DFT results

At the rVV10 level, a 2D sheet of PtTe2 (P63mc, #186) (1L nanosheet) shows a formation energy of -0.18 eV per atom.
According to revTPSS, the (0 0 1) face of GeSiO4 (P-421m, #113) (slab thickness = 11.2 Å) has an E_vac − E_VBM of 6.34 eV.